substrate-free HfO2 film with a thickness of 8 cation layers, cut parallel to the (101) plane of the polar Pca21 crystal, polar axis c, with 3 H2O taken up on each face and 1 × (H⁺ taken off on the positive face and H⁺ added on the negative face) per 36 Å² cell / r2SCAN+rVV10 (remark: the same calculation in HSE06 missed its lab check; some molecules are loosely bound and turn easily; sensitive to the arrangement of H; the k-mesh can miss a band edge) / ionization energy from the bulk VBM at the positive polar surface: 6.87 eV / depth of the bulk valence band maximum below the vacuum level of the negative polar face: 5.87 eV
vacuum-separated Hf0.5Zr0.5O2 (100) slab containing 5 cation layers and constructed from the monoclinic structure (space group P21/c), Hf and Zr in alternate planes, bare / r2SCAN+rVV10 (remark: the same calculation in HSE06 missed its lab check; the k-mesh can miss a band edge) / bulk-referenced ionization potential on the side with the higher vacuum level: 7.83 eV / IE from the bulk valence band edge (lower-E_vac face): 7.60 eV
a free-standing (100) film of 6 cation layers cut from antipolar orthorhombic (Pbca) ZrO2, indexed on a 10.1 × 5.3 × 5.1 Å cell, with 2 HF taken up on each face per 27 Å² cell / one-shot HSE06 on r2SCAN+rVV10 orbitals and geometries (remark: not checked against measurements; sensitive to the arrangement of H; the k-mesh can miss a band edge) / ionisation energy (mean of both faces): 8.80 eV / depth of the conduction band minimum below the vacuum level, averaged over both faces: 3.10 eV / calculated band gap (counting any surface states): 5.71 eV